{"formula": "Ir2Fe25", "sg": "I4/mmm, #139", "case": "middle impurity pair", "xc": "DFT-r2SCAN", "density of states within about 0.4 eV of the Fermi level [states/eV per atom]": 1.540}
{"formula": "RbCs3Br4F4", "sg": "Amm2, #38", "xc": "DFT-PBEsol", "static permittivity": 10.2}
{"formula": "rock-salt yttrium monosulfide", "sg": "Fm-3m, #225", "case": "substitutional Cl impurity at the S site, site fraction 1/16", "xc": "DFT-r2SCAN", "substitution energy [eV]": 1.78}
{"formula": "NbSi2C3", "sg": "Imm2, #44", "case": "(100) facet, thickness t = 9.4 Å", "xc": "v2-sregTM", "density of states within about 0.2 eV of the Fermi level [states/eV per atom]": 0.306}